Calculated properties

La2S2Te (Immm) / r2SCAN / ΔEf -2.3 eV per atom
half-Heusler CuMgBi (F-43m) / RPA@r2SCAN (remark: doubtful: it includes the strain energy of another functional's geometry) / ΔEf -0.2 eV per atom